DFT results

* monoclinic GeSi2N4 (Cc): DFT-PBEsol (remark: doubtful: it includes the strain energy of another functional's geometry) formation energy -0.75 eV atom⁻¹
* orthorhombic SnWS4 (Cmmm): DFT-PBEsol formation energy -0.28 eV atom⁻¹
* tetragonal Ag2Au (I4/mmm): DFT-PBEsol formation energy -0.01 eV atom⁻¹
* tetragonal TaTiSr2O6 (P4/mmm): DFT-PBEsol formation energy -3.18 eV atom⁻¹
* Ba2ZrTiO6 (P4/mmm): AM05 formation energy -3.30 eV atom⁻¹
* La2FeCoSi2 (P-4m2): DFT (LDA) (remark: doubtful: it includes the strain energy of another functional's geometry) formation energy -0.63 eV atom⁻¹
* rhombohedral TiSc2ZnO6 (R3): MACE-MPA-0 (machine-learned potential) formation energy -3.10 eV atom⁻¹
* Al3N2P (P3m1): r²SCAN+D3(BJ) (remark: doubtful: it includes the strain energy of another functional's geometry) formation energy -1.07 eV atom⁻¹